Calculated properties

At the DFT-PBEsol level, K2YBiS4 [P2/m] (+2.25% uniaxial strain along [100], other dimensions held) shows an E_strained − E_unstrained of 3.602 meV/atom and a longitudinal stress in uniaxial tension (+) or compression (−) of 1.954 GPa.
According to hybrid DFT (HSE06), cesium sodium arsenide (CsNa2As) [R-3m, no. 166] has a computed min. direct gap of 0.640 eV.
According to r2SCAN+SOC, MgAg2Cu [I4/mmm] (+2.4% biaxial strain in the (110) plane) has a D(E) averaged from about 0.2 eV below to about 0.2 eV above EF of 0.287 states/eV per atom, a mean magnitude of the group velocity on the Fermi surface of 12.59 10⁵ m/s and an average in-plane normal stress (+ tensile, − compressive) of 3.515 GPa.
At the hybrid DFT (HSE06) level, FeTlB2O6 [R-3, no. 148] (lattice fixed to that of InFeB2O6) shows a mean nearest-neighbour (NN) spacing of 1.513 angstrom and an average nearest-neighbor distance at the 6-coordinate Tl site of 2.226 angstrom.
According to optB88-vdW, ZrHfCO [P4/mmm, no. 123] (remark: doubtful: it includes the strain energy of another functional's geometry) has an E_f of -1.89 eV per atom.
According to DFT (LDA), Ta5V intermetallic [P4/mmm, no. 123] (uniaxially strained by +3% along [110]) has a volume of 16.7 Å3/atom.
According to PBE0+SOC, barium oxide (BaO3) [Aea2, no. 41] (under 7.5 GPa pressure) has a lowest zone-center optical phonon frequency (negative if imaginary) of -32.53 cm⁻¹.
According to r2SCAN+rVV10, TiCdSeO6 [P312, no. 149] has an E_f of -1.73 eV per atom.